{"compound": "Zr(NMe2)4 adsorbed on bare Rh(111)", "system": "associative (non-dissociative) adsorption at 1.01 nm⁻²", "method": "r2SCAN+rVV10", "shortest bond from adsorbate Zr to surface Rh [Å]": 2.77, "shortest bond from adsorbate N to surface Rh [Å]": 2.16, "largest change in Zr-N bond length on adsorption [Å]": 0.107, "largest change in C-N bond length on adsorption [Å]": 0.021, "largest change in C-H bond length on adsorption [Å]": 0.012}